Simulation summary

compound; symmetry; system; functional; remark; result
BaZrP2O8; P-3m1; -; DFT-r2SCAN; -; "crystal density 3.823 g cm⁻³; ⟨dNN⟩ 1.691 Å; unit-cell parameter a 5.281 Å; unit-cell parameter c 7.525 Å; average distance from the Zr site to its 6 nearest neighbors 2.066 Å"
Sr3CaN2F2; R-3m; -; r2SCAN+D3(BJ); -; "mean high-frequency relative permittivity 4.206; isotropically averaged refractive index n(λ → ∞) 2.051"
Mg2Rh3In; Cmmm, orthorhombic; -0.75% axial strain in the [100] direction; DFT-r2SCAN; -; computed bandgap energy 0.0 eV
Cu2HgSiS4; I-42m, tetragonal; -; DFT-PBEsol; -; "single-crystal elastic constant C33 105.4 GPa; single-crystal elastic constant C44 39.68 GPa; νH 0.340; longitudinal sound velocity vl (polycrystalline) 4.845 km s⁻¹; transverse elastic wave velocity in the polycrystal 2.384 km s⁻¹; Debye temperature ΘD from the average sound velocity 299.9 K"
Ni3AuIn4; Im-3m; -; DFT (LDA); -; electronic density of states near the Fermi level (within about 0.2 eV) 0.365 states/eV per atom
SrPtSO6; P312, trigonal; -; DFT-PBEsol; without LO-TO splitting; ω_max(Γ) 736 1/cm
NaIrS2; P6_3/mmc, hexagonal; -; DFT-r2SCAN; -; formation energy -0.8 eV atom⁻¹
ScIn2AlN4; P2/m, monoclinic; -; DFT-r2SCAN; -; CBM effective mass 0.18 m_0